tungstia (WO$_3$) (space group P$\bar{4}$2$_1$m, no. 113), conduction electrons by HSE06+SOC => Seebeck coefficient α for a doping density of 1e+18/cm³ at 900 K -628 uV/K, Seebeck coefficient α for a doping density of 1e+19/cm³ at 900 K -430 uV/K, Seebeck coefficient α for a doping density of 1e+20/cm³ at 900 K -234 uV/K, Seebeck coefficient α for a doping density of 1e+21/cm³ at 900 K -65 uV/K
HK$_3$MoOS$_4$ (space group Pmn2$_1$, no. 31) by r²SCAN+rVV10 (remark: without LO-TO splitting) => ω$_{max}$(Γ) 2629 cm^-1
Ca3Sn2O7 (space group Cmc21) by DFT (r2SCAN) (remark: signs depend on the cell's orientation) => electro-optical coefficient r33 -0.93 pm/V, electro-optical coefficient r42 0.30 pm/V, electro-optical coefficient r13 0.21 pm/V, electro-optical coefficient r23 -0.21 pm/V, electro-optical coefficient r51 0.17 pm/V
NdAuGe (space group P63mc) by r²SCAN+SOC (remark: The undoped crystal's own electrons and holes change the coefficient by 10 μV/K or more up to 10²⁰ per cm³ at 300 K, up to 10²¹ at 600 K and up to 10²¹ at 900 K, and the second set's often at heavier doping and lower temperature too. Those values, of which some even have their sign reversed, hang on the overlap, and on giving electrons and holes the same relaxation time. r2SCAN can close a real gap) => intrinsic thermopower at room temperature with a scattering rate proportional to the density of states 50 uV/K, intrinsic thermopower at 600 K with a scattering rate proportional to the density of states 94 uV/K, intrinsic thermopower at 900 K with a scattering rate proportional to the density of states 84 uV/K
Br$_2$Cs$_2$MnO$_6$V$_2$ (space group Cmm2, no. 35) by r²SCAN+U and HSE06 => ε(0) 13
SrCaGaGeN (space group P21/m) by HSE06+SOC => undoped Seebeck coefficient at room temperature 414 uV/K, undoped Seebeck coefficient at 600 K 228 uV/K, undoped Seebeck coefficient at 900 K 174 uV/K
rutile germanium(IV) oxide (space group P4$_2$/mnm, no. 136), p-type transport by PBEsol on HSE06 bands => all-valley density-of-states mass m$_{DOS}$ at room temperature 1.3 m_0, band-edge effective density of states at room temperature 3.8 ×10¹⁹ per cm³, calculated Seebeck coefficient S at room temperature and 1 × 10¹⁸ cm⁻³ 480 uV/K, modeled maximum power factor at room temperature 6.0 μW/(cm K²), electronic contribution to the dielectric constant 3.90, static dielectric constant 14.0
ordered Cd$_{0.5}$Zn$_{0.5}$SnAs$_2$ (space group I$\bar{4}$, no. 82) by r²SCAN+rVV10 => first moment of the normalized phonon density of states 150 cm^-1, Debye temperature from the mean phonon frequency 288 K, width of the widest forbidden frequency range between phonon bands 0 cm^-1, zero-point energy correction 27.9 meV per atom, constant-volume specific heat capacity at 298 K 0.265 J/g·K
potassium metaplumbate (K$_2$PbO$_3$) (space group P6$_3$/mcm, no. 193), T/K = 300 by DFT (r2SCAN) => median phonon mean free path for heat conduction 29 nm, median group speed of heat-conducting phonon modes 2.6 km s⁻¹, thermal-conductivity-weighted median phonon lifetime 10 ps
strontium gallate (SrGa$_2$O$_4$) (space group Ama2, no. 40) by DFT (r2SCAN) (remark: has imaginary modes) => frequency of the most unstable phonon mode -49 cm^-1, phonon cut-off frequency ν$_{max}$ 802 cm^-1, frequency of the highest longitudinal optical (LO) mode at the Γ point 793 cm^-1
Cr$_9$O$_2$S$_{22}$Sr$_6$ (space group R$\bar{3}$, no. 148), T/K = 600 by DFT (r2SCAN) => cubic-to-harmonic force ratio in percent at classical thermal displacements 27, percent 4-phonon contribution to τ⁻¹ of heat-carrying phonons 19, percentage contribution of tunneling to thermal conductivity 50
AuCaSn (space group Imm2, no. 44) by PBEsol+SOC => temperature coefficient of resistance (TCR) at room temperature 0.35 % per K, resistivity ρ at T = 77 K 5.6 μΩ cm, ρ$_{wire}$ (8 nm, 300 K, best of three axes) 37 μΩ cm, 300 K current-weighted mean free path of conduction electrons 12 nm, transport relaxation time τ$_{tr}$ (Drude model, 300 K) 15 fs, electronic thermal conductivity from the Wiedemann–Franz law at room temperature 27 W m-1 K-1